First-principles data

compound  space group  theory  magnetic moment per atom [Bohr magnetons per atom]
molybdenum (Mo)  Im-3m  HSE06+D3  0.0